First-principles data

Cd$_4$P$_2$RbSb [R-3m], lattice parameters set to RbCd$_4$P$_2$As values
functional: DFT-PBEsol
electronic density of states near the Fermi level (within about 0.2 eV): 0.067 states/eV per atom

Lu4NO3 [Pm-3m]
functional: DFT-PBEsol
lowest zone-center optical phonon frequency (negative if imaginary): 120.6 cm⁻¹
λ$_{ep}$: 0.594
electronic mean free path at T = 300 K: 6.213 nm

BrHILa [P6$_3$mc]
functional: rVV10
remark: without LO-TO splitting
highest-frequency Γ mode without LO–TO splitting: 930 cm⁻¹

Hf$_2$TiTaN (hafnium titanium tantalum nitride) [P4/mmm]
functional: DFT-PBEsol
in-plane ρ$_0$ × λ (⊥ c): 10.66 10⁻¹⁶ Ω m²
ρλ along the c-axis: 11.67 10⁻¹⁶ Ω m²
isotropic Poisson ratio (VRH): 0.271
polycrystalline longitudinal elastic wave velocity v$_l$: 5.029 km/s
v$_t$ (polycrystal): 2.820 km/s
Debye temperature from elastic constants: 370.3 K

GeO$_4$V [I-4], -2% axial strain in the [001] direction
functional: DFT-r2SCAN
magnetization M: 0.17 μB/atom

intermetallic Ba$_2$Bi$_3$ [Immm], biaxially strained by +2% in the (001) plane, cell otherwise fixed
functional: DFT-PBEsol
electronic density of states near the Fermi level (within about 0.2 eV): 0.485 states/eV per atom
strain energy per atom: 8.489 meV per atom
half-trace of the in-plane stress tensor (compression negative): 1.722 GPa

BrCl$_3$KNa$_2$Tl [Pm], ε$_{biax}$ = -1.5% in the (001) plane
functional: CAM-B3LYP
computed band gap: 7.10 eV

As$_2$SeTh$_2$ [P-3m1]
functional: LDA+SOC
average volume per atom: 26.0 Å³/atom